| compound | symmetry | system | functional | remark | highest phonon wavenumber at q = 0 (without LO–TO splitting) [cm⁻¹] |
|---|---|---|---|---|---|
| Ru2Co2Ni | P2/m | -1% biaxial strain in the (001) plane | DFT-r2SCAN | without LO-TO splitting | 281 |
| TaNbPt2Pd8 | C2/m | +4.5% axial strain in the [100] direction | DFT-r2SCAN | without LO-TO splitting | 206 |
| Ti2CN4 | P-3m1 | - | BEEF-vdW | without LO-TO splitting | 2068 |
| MgSe | P42/mnm | - | optB88-vdW | without LO-TO splitting | 308 |